Task: estimate the DFT (PBEsol) result for LiAsSe2 (Cc).
Answer: density 4.811 g/cm³, mean distance to the nearest neighbour 2.470 Å, lattice constant a 12.23 Å, lattice constant b 5.385 Å, lattice constant c 5.477 Å and β of the conventional cell 113.4 °

Task: estimate the DFT (PBEsol) result for WTi4C5 (R-3m).
Answer: density 7.256 g/cm³, mean distance to the nearest neighbour 2.146 Å, lattice constant a 3.038 Å, lattice constant c 37.40 Å and mean distance from the Ti site to its 6 nearest neighbours 2.150 Å

Q: What does DFT (PBE) give for TiZrCa2O6 (P4mm)?
A: The density is 3.819 g/cm³, the mean distance to the nearest neighbour is 2.004 Å, the lattice constant a is 5.516 Å, the lattice constant c is 4.505 Å and the mean distance from the Ca site to its 12 nearest neighbours is 2.858 Å.

Task: estimate the DFT (PBE) result for Al2W (Fm-3m).
Answer: density 6.934 g/cm³, mean distance to the nearest neighbour 2.645 Å, lattice constant a 6.107 Å and mean distance from the W site to its 8 nearest neighbours 2.645 Å

Task: estimate the DFT (PBE) result for Zr2TiSe6 (Immm).
Answer: density 5.672 g/cm³, mean distance to the nearest neighbour 2.739 Å, lattice constant a 4.880 Å, lattice constant b 6.611 Å, lattice constant c 12.78 Å and mean distance from the Se site to its 10 nearest neighbours 3.090 Å

Q: What does DFT (PBE) give for BaSr2Sn3O9 (Cmmm)?
A: The density is 6.367 g/cm³, the mean distance to the nearest neighbour is 2.225 Å, the lattice constant a is 5.849 Å, the lattice constant b is 17.53 Å, the lattice constant c is 4.133 Å and the mean distance from the Sn site to its 6 nearest neighbours is 2.067 Å.

Q: What does DFT (PBEsol) give for Pd5TlSe (P4/mmm)?
A: The density is 11.80 g/cm³, the mean distance to the nearest neighbour is 2.611 Å, the lattice constant a is 4.023 Å, the lattice constant c is 7.091 Å and the mean distance from the Tl site to its 12 nearest neighbours is 2.854 Å.

Task: estimate the r2SCAN+D3(BJ) result for TiTaS2Te2 (P-6m2).
Answer: density 6.661 g/cm³, mean distance to the nearest neighbour 2.621 Å, lattice constant a 3.454 Å, lattice constant c 13.22 Å and mean distance from the Ti site to its 6 nearest neighbours 2.741 Å

Task: estimate the PBE+D3(BJ) result for Sn4SSe7 (Pm).
Answer: density 5.540 g/cm³, mean distance to the nearest neighbour 2.583 Å, lattice constant a 6.734 Å, lattice constant b 4.214 Å, lattice constant c 11.19 Å and β of the conventional cell 90.39 °

Q: What does DFT (PBEsol) give for HfCe3O8 (P4/mmm)?
A: The density is 8.088 g/cm³, the mean distance to the nearest neighbour is 2.282 Å, the lattice constant a is 3.742 Å, the lattice constant c is 10.65 Å and the mean distance from the Hf site to its 8 nearest neighbours is 2.234 Å.

In the lab, unstrained InSb (zincblende, F-43m) shows a density of 5780 kg/m³ (298 K).
Q: What does DFT (PBEsol) give for InSb (indium(III) antimonide) (+1% biaxial strain in the (001) plane)?
A: The density is 5.617 g/cm³, the mean distance to the nearest neighbour is 2.832 Å, the shortest distance from In to its first shell of neighbours is 2.832 Å, the longest distance from In to its first shell of neighbours is 2.832 Å and the strain normal to the (001) plane is -1.137 %.

Task: estimate the DFT (PBE) result for L12 ZrIr3 (Pm-3m) (+1% biaxial strain in the (001) plane).
Answer: density 17.45 g/cm³, mean distance to the nearest neighbour 2.813 Å, shortest distance from Ir to its first shell of neighbours 2.813 Å, longest distance from Ir to its first shell of neighbours 2.841 Å and strain normal to the (001) plane -1.004 %

As measured, SnO2 (P42/mnm) has a density of 6.99 g/cm³ (cassiterite, pure material) and a = 4.738, c = 3.187 Å (tetragonal).
Q: What does DFT (PBE) give for rutile stannic oxide (P4_2/mnm)?
A: The density is 6.626 g/cm³, the mean distance to the nearest neighbour is 2.090 Å, the lattice constant a is 4.829 Å, the lattice constant c is 3.239 Å and the mean distance from the Sn site to its 6 nearest neighbours is 2.091 Å.

Q: What does DFT (PBEsol) give for Ga5P4Sb (I-4)?
A: The density is 4.588 g/cm³, the mean distance to the nearest neighbour is 2.381 Å, the lattice constant a is 8.790 Å, the lattice constant c is 5.568 Å and the mean distance from the Ga site to its 4 nearest neighbours is 2.413 Å.

Q: What does DFT (PBE) give for Al3Ga2BSb6 (P3m1)?
A: The density is 4.719 g/cm³, the mean distance to the nearest neighbour is 2.592 Å, the lattice constant a is 4.281 Å, the lattice constant c is 21.33 Å and the mean distance from the Sb site to its first shell of neighbours is 2.635 Å.

Q: What does DFT (PBEsol) give for HfV2WN2 (P4mm)?
A: The density is 11.85 g/cm³, the mean distance to the nearest neighbour is 2.089 Å, the lattice constant a is 3.073 Å, the lattice constant c is 7.303 Å and the mean distance from the V site to its first shell of neighbours is 2.041 Å.